DFT results

tetragonal Ti3Zn2Ga in #123 by r2SCAN+rVV10 (remark: the crystal is unstable) => −ΔE_rxn for F2 uptake 10.87 eV per molecule